r²SCAN gives a Si dopant on a Zn site in ordered Mg$_{0.125}$Zn$_{0.875}$Se (#216) (ordered alloy, 24g site, CN = 4 (Se), mean bond 2.46 Å) (remark: this charge state isn't settled) a r$_{min}$(Si–Se), charge state q = +2 of 2.31 Å, an off-center displacement of Si (charge state +2) of 0.00 Å, a r$_{min}$(Si–Se), charge state q = +1 of 2.45 Å, an off-center displacement of Si (charge state +1) of 0.07 Å, a r$_{min}$(Si–Se), charge state q = 0 of 2.44 Å and an off-center displacement of Si (charge state 0) of 1.52 Å.